{"compound": "monoclinic Al2B3As3Sb2", "space_group": "C2, no. 5", "system": "Ga substitutional on Al (Ga_Al) (site 2 of 2), substituted fraction x = 1/10", "method": "r2SCAN meta-GGA", "unit cell dimension a [Å]": 5.275, "b-axis lattice constant [Å]": 27.53, "c lattice constant [Å]": 3.706, "doped-site bond distance d_avg, averaged over the 4 nearest neighbours [Å]": 2.486, "relative change in mean atomic volume [%]": -0.136}
{"compound": "tetragonal AuPd9Co2", "space_group": "P4/mmm, no. 123", "system": "Fe substitutional on Co (Fe_Co), substituted fraction x = 1/8", "method": "DFT (PBEsol)", "unit cell dimension a [Å]": 3.843, "c lattice constant [Å]": 11.56, "doped-site bond distance d_avg, averaged over the 12 nearest neighbours [Å]": 2.696, "relative change in mean atomic volume [%]": 0.156}
{"compound": "trigonal CrZr3Hf2N6", "space_group": "P-3m1, no. 164", "system": "Mo substitutional on Hf (Mo_Hf), substituted fraction x = 1/6", "method": "r2SCAN meta-GGA", "unit cell dimension a [Å]": 3.188, "c lattice constant [Å]": 15.41, "doped-site bond distance d_avg, averaged over the 6 nearest neighbours [Å]": 2.281, "relative change in mean atomic volume [%]": -0.535}
{"compound": "Cr2AgS4", "space_group": "C2/m", "method": "r2SCAN meta-GGA", "unit cell dimension a [Å]": 13.65, "b-axis lattice constant [Å]": 3.494, "c lattice constant [Å]": 5.969, "density ρ [g/cc]": 4.383, "⟨dNN⟩ [Å]": 2.397, "∠(a, c) of the conventional cell [degrees]": 115.2}